Computed values

formula	system	functional	remark	result
reaction Rh(Me-amd)(CO)2* → Rh(CO)2* + Me-amd* on Rh(111)	Me-amd: N,N'-dimethylacetamidinate	RPBE//rev-vdW-DF2	-	activation barrier from the adsorbed reactant 0.38 eV; energy of the transition state relative to the gas-phase reactant -0.59 eV
a-In–Ga–Zn–O with cation ratio In:Ga:Zn = 2:1:1	O atom (bonded to 2 In, 1 Ga and 1 Zn; 3.68 Å from the defect) at an O vacancy holding one H (charge +1; as H on metal; the missing O was bonded to 1 In, 1 Ga and 2 Zn; nearest metals In at 1.9 Å, Zn at 2.0 Å, Zn at 2.1 Å, Ga at 2.2 Å and Ga at 3.6 Å)	LAK on r2SCAN geometries	such values missed their lab check; a learned potential made the glass	quadrupole coupling C_Q of ¹⁷O -0.64 MHz
lone Mo adatom on 3% biaxially compressed Cu(100)	-	r2SCAN+rVV10	this method missed its lab check on metal adatoms	adsorption energy from the free atom (negative if bound) -2.673 eV
clean beta-phase Mo2N(001) substrate after HfF4 adsorption	coverage 0.69 per nm², intact	rev-vdW-DF2	the surface is metastable, as it has a lower form	shortest bond from adsorbate F to surface Mo 2.19 Å